Simulation summary

| compound | case | functional | remark | result |
|---|---|---|---|---|
| porous OSG (SiCOH) with CH3/Si = 2/3 (Si$_{27}$C$_{18}$O$_{45}$H$_{54}$ cell) | reaction Si-O + CH3OH → Si-OCH3 + H-O of one molecule with one Si-O bond, for one 1.64 Å Si–O bond selected for low transition-state energy, attacked Si coordinated by 3 O and 1 C, leaving O by 2 Si, Si–O–Si angle 128° | PBE0-D3(BJ) on r2SCAN+rVV10 geometries | the glass is a bond-switching model | theoretical HOMO–LUMO gap at Γ of the initial molecule-free cell 7.82 eV; theoretical reactant-state energy gap of the cell at the Gamma point (molecule alongside) 6.89 eV; theoretical E$_{g}$ (Γ point, TS) 7.57 eV; theoretical Γ-point electronic gap of the cell in the reaction's final state 7.78 eV |
| amorphous In2O3 | reaction In-O + HCl → In-Cl + H-O of one molecule with one In-O bond, at one 2.24 Å bond picked as typical, with the attacked In bonded to 6 O, and the leaving O to 4 In at angles of 90°, 110° and 167° to the bond | PBE0-D3(BJ) on r2SCAN+rVV10 geometries | a learned potential made the glass; the molecule falls apart with no barrier | theoretical Γ-point electronic gap of the cell in the reaction's final state 2.96 eV |